DFT-LDA gives a (110) film of TlI (about 15 Å thick, with Rb for the outermost Tl) an ionization energy of 4.70 eV.
r²SCAN predicts that zinc-blende SnC [F-43m] has a calculated widest band gap in the vicinity of the Fermi level of 0.977 eV and a calculated energy gap between occupied and unoccupied states of 0.977 eV.
GGA-PBE gives a (0 1 0) slab of ZrTi2N3 (zirconium titanium nitride) [Immm] (thickness t = 6.6 Å) a calculated band-gap energy of 0.00 eV.
GGA-PBEsol gives a (1 0 0) slab of NiLaBN [P4/nmm] (thickness t = 7.5 Å) (remark: doubtful: it includes the strain energy of another functional's geometry) a surface energy σ of 1.91 J m⁻².